Computed values

With ωB97M-V//r2SCAN+rVV10, we obtain for a neutral B atom on Ga's site in H-passivated GaP(001) with a 2×2 reconstruction (one H per dimer, 1.18 nm² cell) (remark: r2SCAN+rVV10 missed its lab check) a segregation energy from the tenth atomic layer to the second atomic layer (negative if favourable) of -0.09 eV, a segregation energy from the tenth atomic layer to the fourth atomic layer (negative if favourable) of -0.49 eV, a segregation energy from the tenth atomic layer to the sixth atomic layer (negative if favourable) of -0.01 eV and a segregation energy from the tenth atomic layer to the eighth atomic layer (negative if favourable) of -0.14 eV.